Compound  Symmetry  Case  Method  Result
TaNbN2  P-6m2  (11-20) surface, 4.4 Å film  GGA-PBE  DOS near EF (about ±0.2 eV) 0.861 states/eV per atom
TaNbCN  R3m  (11-20) surface, 9.5 Å film  GGA-PBE  E_vac − EF 3.8 eV